Calculated properties

Tutton salt Tl<sub>2</sub>Mn(SO<sub>4</sub>)<sub>2</sub>·6H<sub>2</sub>O by r²SCAN+U+rVV10 => G-modulus 9.0 GPa, Young's modulus 24.5 GPa, Poisson's ratio σ 0.37, mass density 3.80 g/cm3, bulk modulus 29.9 GPa, A<sub>U</sub> 1.4; vs lab value: density = 3.685 g/cm³ (Tutton salt (schönite type), single crystal, 293 K)
IrMnTi<sub>2</sub> (Fm-3m) by r2SCAN => G-modulus 114 GPa, Young's modulus 293 GPa, Poisson's ratio σ 0.28, mass density 10.2 g/cm3, bulk modulus 226 GPa, A<sub>U</sub> 0.31